Crystal, Symmetry, Method, Remark, ΔE_mix vs. Amm2 MnFePdNi5 and Amm2 MnFePdPt5 [meV atom⁻¹]
MnFePdNi3Pt2, Amm2, PBE, doubtful, -34.02